formula  space group  method  result
NpS<sub>3</sub>Th  Pnma  HSE06  computed direct band gap 0.71 eV
La2Au4GaSn3  P-4m2  r2SCAN  average Bader volume per La atom 24.1 Å^3; average Bader volume per Au atom 25.9 Å^3; average Bader volume per Ga atom 17.7 Å^3; average Bader volume per Sn atom 21.8 Å^3
Fe<sub>3</sub>N<sub>5</sub>Sr<sub>3</sub>  P-1  r2SCAN  net magnetization 0.00 μ_B/atom
PdSb<sub>3</sub>  Im-3  r²SCAN+rVV10  ΔH<sub>f</sub> -0.23 eV/atom
AlMg<sub>2</sub>Rh<sub>5</sub>Si<sub>2</sub>  P4/mbm  r2SCAN  hyperbolic window width 0.00 eV; average interband ε₂ between 800 and 2500 nm 37
AsNi<sub>2</sub>Sb  Pbcm  r2SCAN  mean Bader effective charge Q<sub>B</sub> of Ni -0.02 e; mean Bader effective charge Q<sub>B</sub> of Sb 0.24 e; mean Bader effective charge Q<sub>B</sub> of As -0.20 e
La3Ti3O8Se2  P21/m  r²SCAN+U shifted to the HSE06 gap  computed offset of the absorption onset above the band gap 0.11 eV; photon energy at which the direct absorption coefficient reaches 10 μm⁻¹ 3.86 eV; direct absorption coefficient at 589 nm 4.9 per μm; theoretical maximum power conversion efficiency of a 0.5 μm thick solar cell from direct absorption 22.9 %
AgKPaSe<sub>3</sub>  Cmcm  r²SCAN+rVV10  atomic volume 27.6 A^3/atom
CsNp<sub>2</sub>Rb<sub>3</sub>S<sub>6</sub>  C2/m  r²SCAN+rVV10  computed direct band gap 1.09 eV; computed fundamental gap including spin–orbit effects 0.89 eV
C<sub>14</sub>H<sub>13</sub>N<sub>3</sub>O<sub>2</sub>  P-1  r²SCAN+rVV10  hull distance 232 meV per atom; cohesive energy 5.06 eV/atom; calculated density 1.40 g cm⁻³
AgCl<sub>6</sub>KTe  P312  r²SCAN+rVV10  VB1–VB2 splitting 0.00 eV
FIK<sub>2</sub>  P4/nmm  r²SCAN+rVV10 shifted to the HSE06 gap  static index of refraction (electronic only) 1.64; electronic part of the relative permittivity (ε<sub>el</sub>) 2.70; 589 nm refractive index 1.67; long-wavelength Δn 0.014; Δn(589 nm) 0.017; Abbe number V<sub>d</sub> 33
La<sub>2</sub>Mo<sub>2</sub>O<sub>9</sub>  P1  r2SCAN  electron effective mass at 9° from the c axis 2.6 m_0; effective electron mass at 9° to the a direction 7.0 m_0
Ag<sub>2</sub>HgSe<sub>4</sub>Sn  Pmn2<sub>1</sub>  r²SCAN+rVV10  colour parameter L* 60; a* coordinate in CIELAB color space 2; b* value -4; C* 4
F<sub>6</sub>KNiSc  Imma  r²SCAN+U  effective mass of electrons along the crystallographic c axis 2.7 m_0; electron effective mass along the b axis 3.9 m_0; electron effective mass m<sub>e</sub>* along the a direction 5.7 m_0
Au<sub>6</sub>Ba<sub>2</sub>MgSi  R-3m  r2SCAN  principal component of the electric field gradient at the barium site -2.96 ×10²¹ V/m²; barium electric field gradient (EFG) asymmetry parameter 0.00; size of the Ba NMR quadrupolar coupling C<sub>Q</sub> 16.9 MHz; highest nuclear quadrupole resonance frequency of barium 8.46 MHz; principal component of the electric field gradient at the magnesium site -2.58 ×10²¹ V/m²; magnesium electric field gradient (EFG) asymmetry parameter 0.00